First-principles data

With RPBE ΔSCF on r2SCAN+rVV10 geometries, we obtain for an S atom (bonded to 2 C, and to Mo of the surface) of intact adsorbed thiophene on O-covered Mo(110) (0.50 ML, threefold sites, 2×1) (coverage 0.89 × 10¹⁴ cm⁻²) (remark: not checked against measurements) a core-level S 2p3/2 binding-energy shift (relative to S bonded to 2 C in gaseous thiophene, after adding the adsorbate-free surface's work function) of -0.89 eV. Calculations on the dissociation of adsorbed AlO into adsorbed Al and O on W(110) with harmonic transition-state theory on optB88-vdW//rev-vdW-DF2 (remark: the same calculation in rev-vdW-DF2 missed its lab check on barriers) yield a log10 k_fwd (s⁻¹) at 200 °C of 11.7, a log10 k_fwd (s⁻¹) at 300 °C of 11.9, a log10 k_fwd (s⁻¹) at 400 °C of 12.0 and a log10 of the backward rate constant in site⁻¹ s⁻¹ at 300 °C and unit coverages of 8.8. With r2SCAN+rVV10 on r2SCAN geometries, we obtain for an interstitial Cu atom in amorphous hydrogenated silicon carbonitride, a-SiCN:H, containing 39 at.% H (averaged over the lowest-energy site in each cell) (remark: not checked against measurements; the glass is a bond-switching model; an electronic state is unsure; inside a band) a (2+/+) defect level above the top of the valence band of -0.54 eV. With r2SCAN-D4//ωB97X-D3(BJ), we obtain for gaseous Fe(CO)(NO) (name: carbonyl(nitrosyl)iron) (remark: not checked against measurements) a vertical ionization potential of 7.75 eV, a vertical electron affinity of 1.01 eV, an adiabatic EA of 1.05 eV and a vertical electron detachment energy of the anion of 1.69 eV. With r2SCAN on r2SCAN+rVV10 geometries, we obtain for an N atom (in C16H41HfN4; bonded to H, 2 C and Hf; donating an H bond to O) of reacted Hf(NEt2)4 (turned into C16H41HfN4 (with H from the slab, on O)) on OH-terminated α-cristobalite SiO2(101) bearing 4.9 single Si–OH groups per square nanometer (coverage 0.61 × 10¹⁴ cm⁻²) (remark: other products may be lower) a ground-state QTAIM charge of N of -1.19 e, a Bader charge of N with the core hole (hole charge included) of -1.18 e and a Bader electrons gained by the adsorbate upon core-hole creation (overestimates the charge transfer) of 0.08. With ωB97X-D3(BJ), we obtain for the gas-phase addition OsO4 + BH3 → OsH(O)3(BH2O) a Hirshfeld charge q_Os in reactant 1 of 0.97 e, a B–H interatomic distance for the bond undergoing reaction in the second reactant of 1.20 angstrom, a Mayer bond order of the reacting B-H bond in the second reactant of 0.98 and a Hirshfeld charge at the B center of the second reactant of 0.18 e. With ωB97M-V/SMD//B3LYP-D4, we obtain for the hydrolytic cleavage of Ge–H by liquid water in the GeH(SiH3)F–H cluster representing SiGe (microsolvated by 3 additional waters, in pure water, associative channel) (remark: this method missed its lab check; ωB97M-V's barriers for Ge and SiGe are far above those from measured etch rates) a gas-phase electronic contribution to the activation free energy at 25 °C of 147.0 kJ mol⁻¹, a continuum solvation correction ΔΔG_solv to the free-energy barrier at 25 °C of -44.1 kJ mol⁻¹, a ΔZPVE term in ΔG‡ (25 °C) of -8.2 kJ mol⁻¹, a thermal enthalpy correction to ΔG‡ (excluding ZPE) at 25 °C of -1.2 kJ mol⁻¹ and an entropic barrier −TΔS‡ at 25 °C of 44.3 kJ mol⁻¹. With HSE06, we obtain for the P21/c monoclinic phase of ZrO2 with B dopants at 6.25% of cation sites and charge-neutralizing O vacancies at 1.56% of sites (fully relaxed Zr30B2O63 supercell, one special quasi-random structure) a direction-averaged clamped-strain static permittivity of 18.3, a minimum principal value of the static relative permittivity tensor at fixed strain of 16.3, an intermediate principal value of the clamped static dielectric tensor of 18.8 and a maximum principal value of the clamped static dielectric tensor (constant strain) of 20.0. Calculations on Chevrel phase Mo6InSe8 in R-3 (structure optimized with r2SCAN) with HSE06 yield a ρ₀λ product along a (constant mean free path approximation) of 45.6 ×10⁻¹⁶ Ω m², a ρλ along the c axis at constant λ of 40.0 ×10⁻¹⁶ Ω m² and a product of bulk resistivity and electron mean free path ρ_0λ (constant λ, conductivity averaged over directions) of 43.6 ×10⁻¹⁶ Ω m². With rev-vdW-DF2, we obtain for the reaction CH3NCH2* → CH3NCH* + H* on Al-terminated Al3Ti(110) (remark: not checked against measurements) a ΔE of reaction with adsorbates at infinite separation of 0.15 eV. Calculations on an interstitial vanadium atom in Si (charge +1, spin 2, about D2d symmetry, nucleus: V with 10 Si at 2.47 to 2.75 Å, part of the defect and with the most spin) with PBEsol on HSE06 geometries (remark: the ground state is unsure; not a gapped ground state in this method) yield a N↑ − N↓ in the atom's Voronoi cell of 2.030 electrons. With LAK on r2SCAN geometries, we obtain for a Ga atom (bonded to 4 O; 3.17 Å from the defect) at interstitial H (charge +1; as a hydroxyl; nearest metals Ga at 2.4 Å, Zn at 2.4 Å, Ga at 2.6 Å, Ga at 3.1 Å and Ga at 3.2 Å) in amorphous GaZnO_x (Ga/Zn = 5/1) (remark: such values missed their lab check; a learned potential made the glass) a ⁷¹Ga quadrupole coupling constant (C_Q) of -23.1 MHz. Calculations on a Zn atom (bonded to 4 O; 3.54 Å from the defect) at interstitial H (charge -1; as a hydroxyl; nearest metals Zn at 2.4 Å, In at 2.6 Å, In at 2.6 Å, In at 2.9 Å and Zn at 3.2 Å) in amorphous InGaZnO4 of low density (4.75 g/cm³) with r2SCAN (remark: not checked against measurements; a learned potential made the glass; it may ionize in a larger cell; metals trap two of the electrons, and in HSE06 such forms are almost never as stable as charge +1; without the cell's charged background, about 0.2 eV higher per unit of positive charge; with the core hole its sign may differ) yield a ΔE_B(Zn 1s, initial state) with respect to the pristine-film Zn average of -0.24 eV and a ΔE_B(Zn 1s, initial state) with respect to the same site in the defect-free cell of -0.04 eV. With r2SCAN+rVV10, we obtain for the reaction PC4H11O3* + PC4H10O3* → P2C8H19O5* + H2O* at a full inhibitor layer of butylphosphonic acid (bound by BuPO3H2 → PC4H10O3* + ½ H2; 5.7 per nm²) on bare (0001) face of ruthenium (surface cell area 1.57 nm²) (remark: this method missed its lab check on layers' densities and losses; a lower path may exist; other bonds change too) an activation barrier of 1.63 eV. With PBEsol, we obtain for 2D SnSe (monolayer, SnS prototype) (biaxial strain ε = +4%, relaxation started from a polar configuration) (remark: not checked against measurements) a σ_AC (2D stress along armchair, positive for tension) of 1.57 N/m and a 2D normal stress along the zigzag axis (tension positive, compression negative) of 2.27 N/m. Calculations on adsorbed C atom on NiAl(110) with mixed Al–Ni termination with RPBE//rev-vdW-DF2 (remark: the same calculation in rev-vdW-DF2 missed its lab check) yield a reaction energy of formation from gaseous CH4 and gaseous H2 of 2.40 eV. With transition-state theory on CCSD(T)//PBE0-D3(BJ), we obtain for the gas-phase reaction WCl6 + H2 → WHCl5 + HCl (remark: not checked against measurements) a log10 of the pseudo-first-order rate coefficient (s⁻¹) at 200 °C under 100 Pa of the co-reactant of -9.3, a log10 of the pseudo-first-order rate coefficient (s⁻¹) at 300 °C under 100 Pa of the co-reactant of -6.8 and a log10 of the pseudo-first-order rate coefficient (s⁻¹) at 400 °C under 100 Pa of the co-reactant of -5.1. With rev-vdW-DF2, we obtain for Al(C2H5)2Cp adsorbed on Al/Ir-terminated IrAl(110) (remark: this method missed its lab check) a formation energy (against Al(C2H5)2Cp(g)) of -3.30 eV and a formation energy (reference species: Al(s), CH4(g), H2(g)) of 5.33 eV. Calculations on the reaction Ru(Me-amd)2(CO)2(g) + 3 [AlH(CH3)2]2(g) → RuAl6(s) + 2 CH3CHNCH3(g) + CH2NH(g) + HCN(g) + 2 CO(g) + 3 H2(g) + 12 CH3(g) (Me-amd: N,N'-dimethylacetamidinate) with optB88-vdW//rev-vdW-DF2 (remark: this method missed its lab check, putting depositions too far uphill) yield a reaction energy (electronic) of 26.50 eV, a reaction free energy ΔG(T = 200 °C, p_i = 1 bar for each gas) of 13.60 eV, a reaction free energy ΔG(T = 300 °C, p_i = 1 bar for each gas) of 11.27 eV and a reaction free energy ΔG(T = 400 °C, p_i = 1 bar for each gas) of 8.95 eV. With LAK on r2SCAN geometries, we obtain for a Ga atom (bonded to 4 O; 3.56 Å from the defect) at interstitial H (charge -1; as a hydroxyl; nearest metals In at 2.7 Å, In at 2.7 Å, Ga at 2.9 Å, In at 3.0 Å and In at 3.0 Å) in amorphous In-Ga oxide (In:Ga = 1:1) (remark: such values missed their lab check; a learned potential made the glass; metals trap two of the electrons, and in HSE06 such forms are almost never as stable as charge +1) a ⁷¹Ga quadrupole coupling constant (C_Q) of -15.4 MHz. Calculations on polar orthorhombic (Pca21) ZrO2 with Gd on 6.25% of the cation sites, Sc on 6.25% of the cation sites and compensating vacancies on 3.12% of the O sites (stress-free, one quasi-random Zr28Gd2Sc2O62 cell) with LDA (remark: not checked against measurements; a more distorted form of the stress-free polar phase is lower) yield a mean high-frequency relative permittivity of 5.35. Calculations on H3O⁺-assisted cleavage of the Zr–N bond in ZrF3-NHZr(OH)3 (a model cluster for the oxidized zirconium nitride surface) by HF in water (1 M pre-complexed etchant, +3 explicit H2O, new metal-ligand bond forms first) with ωB97M-V/C-PCM//B3LYP-D4 (remark: this method missed its lab check; the metal has fewer neighbors than in many solids, so may react far more easily than its film; the metal may hold too few waters; ωB97M-V's barriers on metals are below measured ones; forms with a further bridge, which can be much lower, were left out) yield a ΔG‡ at 25 °C (maximum rise in G from the reactants or any prior minimum) of 66.3 kJ mol⁻¹ and a lg(k/s⁻¹) per bond from Eyring theory at 25 °C and c(preassociated etchant) = 1 mol/L of 1.2. Calculations on the aqueous-phase ligand exchange [Zn(H2O)6]²⁺ + H2NSO3⁻ → [Zn(H2NSO3)(H2O)5]⁺ + H2O (ligand, in any protonation state: sulfamate) with PBE0-D3(BJ)/SMD//B3LYP-D4 with 12 explicit outer waters (remark: the same calculation in ωB97M-V/SMD missed its lab check; the method's mean absolute error on like measurements is 2.2 log units; a structure keeps a stray imaginary mode) yield a binding constant expressed as log10 K at 25 °C of 2.7. With r2SCAN, we obtain for cubic InP in F-43m (uniaxial tension along [111] superimposed on a constant hydrostatic pressure of 8 GPa, other stress components relaxed, stress and strain relative to the hydrostatic state) a smallest indium–phosphorus separation at maximum stress between atoms that were neighbours at zero strain of 2.52 angstrom and a length of the longest original In–P bond at the stress maximum of 2.91 angstrom.